First-principles data

Compound; Case; Method; Mean length of its Ag-Ag bonds to the surface (before the kick) [Å]; Bader charge of the kicked Ag (before the kick) [e]; Mean Bader charge of the Ag bonded to it (before the kick) [e]
Ag(111) without adsorbates; recoil ejection of Ag from the surface, kick along the outward normal to the Ag atom, which has 9 Ag-Ag bonds to the surface and is outermost, 0.86 nm² cell at 0 K; DFT (r2SCAN); 2.89; -0.02; -0.01